crystal  case  method  remark  result
isolated Mg atom on defective free-standing ML 1T-HfS₂ (one V_S, upper S sublayer)  -  HSE06+rVV10 on r2SCAN+rVV10 geometries  the same calculation in r2SCAN+rVV10 missed its lab check; may not be converged  energy relative to the free atom (at the transition state for passing through) 1.51 eV; energy relative to an adatom on the pristine sheet (at the transition state for passing through) 2.70 eV
amorphous HfO2 with 6.7 OH per nm²  full inhibitor layer of butyl(dimethylamino)dimethylsilane (bound by SiMe2(nBu)(NMe2) + H* → SiC6H15* + C2H7N), 1.19 nm² cell, 2.5 molecules per nm²  r2SCAN+rVV10  one patch of a glass that a learned potential made  mean length of the Si-O bonds to the surface 1.64 Å; mean Bader charge of a molecule's largest adsorbed fragment 0.83 e; change in the cell's dipole moment from the uninhibited surface (positive if its positive end points outward) 0.01 e Å
HCl* on Cl-precovered Rh(111), 4.0 Cl nm⁻²  simulation cell of 1.01 nm² in the surface plane  RPBE//rev-vdW-DF2  the same calculation in rev-vdW-DF2 missed its lab check on clean surfaces; an adsorbed state may be short-lived  adsorption energy (negative if bound) 0.30 eV; change in adsorption energy from the clean surface (positive if weaker) 0.14 eV
an O vacancy near the interface of SiO2 on GaN(1-100)  4.3 Å into the amorphous SiO2 from interface 2, at a site bonded to 2 Si  r²SCAN  one site in one model; not converged with the cell's size; the same calculation in HSE06 missed its lab check  transition level above valence band of GaN (+2/0) 1.78 eV
a vacancy of Se beside a vacancy of Se in the same plane in free-standing monolayer 1T-SnSe2  -  dielectric-dependent range-separated hybrid r2SCAN  such values missed their lab check  transition level above valence band (0/-1) 2.20 eV; transition level below conduction band (0/-1) 0.16 eV; transition level relative to the vacuum level (0/-1) -4.85 eV; transition level above valence band (-1/-2) 2.54 eV; transition level below conduction band (-1/-2) -0.18 eV; transition level relative to the vacuum level (-1/-2) -4.50 eV
amorphous InGaZnO₄  Zn atom (bonded to 4 O at 1.92 to 2.00 Å), non-defective cell, melt-quench realization 1  HSE06 on r2SCAN geometries  such values missed their lab check; a learned potential made the glass  quadrupole coupling C_Q of ⁶⁷Zn 30.1 MHz
gaseous BCl3(PMe3)  name: trichloro(trimethylphosphine)boron  B2GP-PLYP-D3(BJ)//ωB97X-D3(BJ)  not checked against measurements  vertical ionization energy 9.65 eV; adiabatic ionization energy (the cation is in loosely held pieces) 8.76 eV
zinc-blende SiC  Al at the C position, q = +3, spin moment 2 μB, Al relaxed off-site into an interstitial-vacancy-like configuration, without phonon-carrier scattering  HSE06 (partly with r2SCAN force constants) + T-matrix and Boltzmann transport  the same calculation in r2SCAN missed its lab check on dopants that give free carriers; the defect's scattering is probably a little low; leaves out scattering by the defect's spin or reorientation; may not be converged in the phonon mesh; rough, as it's largely extrapolated to long waves; from a small supercell, whose images affect the defect strongly  lattice thermal conductivity at 300 K (1e21 defects/cm³) 62.8 W/(m K)